DFT results

At the TASK level, a film, in (110) orientation, of FeSi (iron monosilicide) (about 14 Å thick) shows a DOS within ~0.2 eV of E_F of 0.264 states/eV per atom.
At the r²SCAN level, a (110)-oriented ScPdCuSn surface (F-43m, No. 216) (4.5 Å film) shows a DOS within ~0.2 eV of E_F of 0.548 states/eV per atom.
According to GGA-PBEsol, CoAg3Cu2 (C2/m) has a DOS within ~0.2 eV of E_F of 0.764 states/eV per atom, a spin polarisation near the Fermi level of -61.52 %, a modulus of rigidity (Hill average) of 37.34 GPa, a modulus of elasticity (Hill average) of 103.0 GPa, a maximum spin magnetic moment on a single atom of 1.552 Bohr magnetons and a Poisson's ratio (Voigt–Reuss–Hill average) of 0.379.
At the GGA-PBEsol level, a (110)-oriented RuFeIrSi surface (F-43m, No. 216) (4.2 Å film) shows a DOS within ~0.2 eV of E_F of 0.953 states/eV per atom, a spin polarisation near the Fermi level of 14.23 % and a maximum spin magnetic moment on a single atom of 3.034 Bohr magnetons.
At the LDA level, a film, in (001) orientation, of CrP4 (chromium tetraphosphide) (about 11 Å thick) shows a DOS within ~0.2 eV of E_F of 0.405 states/eV per atom, a spin polarisation near the Fermi level of 16.58 % and a maximum spin magnetic moment on a single atom of 0.953 Bohr magnetons.
At the r²SCAN level, a (110)-oriented Ti2Ag5 surface (I4/mmm, No. 139) (4.1 Å film) shows a DOS within ~0.2 eV of E_F of 0.815 states/eV per atom.
At the rVV10 level, an ultrathin sheet of Hf2TaS5Te (Cm, No. 8) (1 layer) shows a DOS within ~0.2 eV of E_F of 0.379 states/eV per atom.
At the r²SCAN level, a (101)-oriented CaNiAgGe surface (P4/nmm, No. 129) (11.0 Å film) shows a DOS within ~0.2 eV of E_F of 0.425 states/eV per atom.
According to HSE, a (110)-oriented HfPdCu surface (I4mm, No. 107) (14.3 Å film) (remark: doubtful) has a DOS within ~0.2 eV of E_F of 0.349 states/eV per atom.
According to HSE, Zr2Sn (P4/nmm, No. 129) has a DOS within ~0.2 eV of E_F of 0.620 states/eV per atom.
At the vdW-DF-cx level, a (111)-oriented Ir6Al2B surface (Fm-3m, No. 225) (4.5 Å film) shows a DOS within ~0.2 eV of E_F of 0.997 states/eV per atom.
According to LDA, a (11-20)-oriented V4ZnAlC2 surface (P-6m2, No. 187) (5.8 Å film) has a DOS within ~0.2 eV of E_F of 0.884 states/eV per atom.